{"compound": "Mg4SnSiO8", "space_group": "F-43m", "system": "(001) in-plane biaxial strain of +1.5%", "method": "GGA-PBE", "E_strain [meV/atom]": 3.063, "⟨σ∥⟩ (tension positive) [GPa]": 3.211}
{"compound": "copper indium gallium selenide Cu2InGaSe4", "space_group": "I-4", "system": "under +3% shear between [001] and [100]", "method": "GGA-PBEsol", "E_strain [meV/atom]": 2.216, "shear component of the stress tensor [GPa]": 1.049}
{"compound": "gallium aluminum nitride Ga3AlN4", "space_group": "Cm", "system": "+3% [001] uniaxial strain", "method": "GFN1-xTB (tight binding)", "E_strain [meV/atom]": 5.045, "uniaxial stress (+ tensile, − compressive) [GPa]": 4.205}
{"compound": "GeSi3", "space_group": "Imm2", "system": "(010) in-plane biaxial strain of +0.5%", "method": "GFN1-xTB (tight binding)", "E_strain [meV/atom]": 0.605, "⟨σ∥⟩ (tension positive) [GPa]": 0.852}
{"compound": "SnSi2Ge3", "space_group": "Imm2", "system": "-1% [010] uniaxial strain", "method": "DFT-LDA", "E_strain [meV/atom]": 0.985, "uniaxial stress (+ tensile, − compressive) [GPa]": -1.316}
{"compound": "indium gallium sulfide InGaS3", "space_group": "R3c", "system": "(0001) in-plane biaxial strain of +0.8%", "method": "PET-OMAD-S (machine-learned potential)", "E_strain [meV/atom]": 1.346, "⟨σ∥⟩ (tension positive) [GPa]": 1.332}
{"compound": "lithium nitrate", "space_group": "R-3c", "system": "under uniaxial strain of +1% in the [11-20] direction, other dimensions fixed", "method": "GGA-PBEsol", "E_strain [meV/atom]": 0.046, "uniaxial stress (+ tensile, − compressive) [GPa]": 0.995}
{"compound": "Hf2ZrSSe5", "space_group": "P3m1", "system": "(0001) in-plane biaxial strain of +0.8%", "method": "vdW-DF-C09", "E_strain [meV/atom]": 1.466, "⟨σ∥⟩ (tension positive) [GPa]": 1.179}
{"compound": "Cd5SeTe4", "space_group": "R3m", "system": "-3.6% biaxial strain in the (0001) plane", "method": "bond-order (force field)", "E_strain [meV/atom]": 19.01, "⟨σ∥⟩ (tension positive) [GPa]": -2.554}
{"compound": "In2GaSb3", "space_group": "Pm", "system": "-3% uniaxial strain along [001]", "method": "GGA-PBE", "E_strain [meV/atom]": 6.218, "uniaxial stress (+ tensile, − compressive) [GPa]": -1.797}
{"compound": "SnSiGe2", "space_group": "I-42d", "system": "(001) in-plane biaxial strain of -1%", "method": "PET-MAD-S 1.6 (machine-learned potential)", "E_strain [meV/atom]": 1.588, "⟨σ∥⟩ (tension positive) [GPa]": -1.038}
{"compound": "indium gallium nitride In2Ga3N5", "space_group": "R3m", "system": "under +3% shear between [1-100] and [11-20]", "method": "GGA-PBEsol", "E_strain [meV/atom]": 3.193, "shear component of the stress tensor [GPa]": 2.578}
{"compound": "Mg2InAl3O8", "space_group": "Cm", "system": "-2.4% biaxial strain in the (100) plane", "method": "PET-OMAD-S+D3(BJ) (machine-learned potential)", "E_strain [meV/atom]": 13.56, "⟨σ∥⟩ (tension positive) [GPa]": -9.248}
{"compound": "FeCdIn8", "space_group": "C222", "system": "+3.6% shear strain between [010] and [100]", "method": "MACE-MPA-0 (machine-learned potential)", "E_strain [meV/atom]": 0.416, "shear component of the stress tensor [GPa]": 0.141}
{"compound": "strontium zirconium tin oxide Sr2ZrSnO6", "space_group": "I4/m", "system": "(100) in-plane biaxial strain of +0.75%", "method": "rigid-ion Morse (force field)", "E_strain [meV/atom]": 1.490, "⟨σ∥⟩ (tension positive) [GPa]": 2.285}
{"compound": "Mg2SSe", "space_group": "P-4m2", "system": "-0.5% [110] uniaxial strain", "method": "GGA-PBEsol", "E_strain [meV/atom]": 0.050, "uniaxial stress (+ tensile, − compressive) [GPa]": -0.127}
{"compound": "CdIn2Se2Te2", "space_group": "C2", "system": "+1.5% uniaxial strain along [100]", "method": "SevenNet-l3i5 (machine-learned potential)", "E_strain [meV/atom]": 0.964, "uniaxial stress (+ tensile, − compressive) [GPa]": 0.591}
{"compound": "yttrium gallium nitride YGaN2", "space_group": "P3m1", "system": "(0001) in-plane biaxial strain of +2.4%", "method": "HSE", "remark": "doubtful: it includes the strain energy of another functional's geometry", "E_strain [meV/atom]": 7.324}
{"compound": "Rb4ZrSe4", "space_group": "P-43m", "system": "+2% biaxial strain in the (110) plane, other dimensions held", "method": "GGA-PBEsol", "E_strain [meV/atom]": 2.904, "⟨σ∥⟩ (tension positive) [GPa]": 0.625}
{"compound": "cesium rubidium fluoride Cs2RbF3", "space_group": "I4/mmm", "system": "+2.4% biaxial strain parallel to (110), zero out-of-plane strain", "method": "MACE-MPA-0 (machine-learned potential)", "E_strain [meV/atom]": 4.795, "⟨σ∥⟩ (tension positive) [GPa]": 1.116}
{"compound": "wurtzite-stannite Cu2MnGeS4", "system": "under +3% shear between [001] and [100]", "method": "SevenNet-l3i5 (machine-learned potential)", "E_strain [meV/atom]": 1.049, "shear component of the stress tensor [GPa]": 0.582}
{"compound": "Sn3GeO8", "space_group": "Cmmm", "system": "under uniaxial strain of +2% in the [010] direction, other dimensions fixed", "method": "rigid-ion Morse (force field)", "E_strain [meV/atom]": 6.058, "uniaxial stress (+ tensile, − compressive) [GPa]": 8.334}
{"compound": "elpasolite dipotassium sodium hexafluoroaluminate", "system": "+3% biaxial strain parallel to (110), zero out-of-plane strain", "method": "PET-OMat-S (machine-learned potential)", "E_strain [meV/atom]": 7.600, "⟨σ∥⟩ (tension positive) [GPa]": 2.645}
{"compound": "CdHgS2", "space_group": "P3m1", "system": "-1% uniaxial strain along [11-20]", "method": "GGA-PBEsol", "E_strain [meV/atom]": 0.422, "uniaxial stress (+ tensile, − compressive) [GPa]": -0.481}